Computed values

Calculations on the hexagonal intermetallic NaHg2 (10-10) surface (#191) (17.9-Å-thick slab) with DFT-PBE yield a surface formation energy of 0.4 J m-2.

With hybrid DFT (HSE06), we obtain for tetragonal ordered Mg0.5Cd0.5O (#123) a calculated electronic band gap of 1.8 eV.

With rev-vdW-DF2, we obtain for a (001) film of vanadium carbide VC (approximately 8 Å thick) a work function φ of 4.6 eV.

Calculations on a carbon atom occupying a nitrogen lattice site (C_N) in rhombohedral calcium nitride Ca2N (#166) (25% C substitution) with WC yield a mean density of states in a window of roughly ±0.4 eV centred on E_F of 0.395 states/eV per atom.

With rigid-ion Morse (force field), we obtain for orthorhombic BaSrTiSnO6 (#47) a bulk modulus of 160 GPa.

With DFT-PBE, we obtain for a germanium atom occupying a phosphorus lattice site (Ge_P) (next to 3 Ag and 6 Ca) in trigonal Ca3Ag3P2Bi (#143) (on 1 of 6 sublattice sites) an energy of substitution of 1.2 eV.

Calculations on cubic Y4P2S3 (#215) with PET-MAD-S 1.6 (machine-learned potential) yield an E_f of -1.6 eV per atom.

Calculations on rhombohedral ordered In0.25Ga0.5Al0.25Sb (#160) with DFT (r2SCAN) yield a calculated max. energy gap near E_F of 0.265 eV and a calculated electronic gap between occupied and empty levels of 0.265 eV.